Al diffusion in bulk Cu; RPBE (remark: the same calculation in r2SCAN missed its lab check); energy of Al in the substitutional position above its ground-state configuration there 0.00 eV; energy of the Al–vacancy complex on Cu sites above the most stable Al configuration there 0.98 eV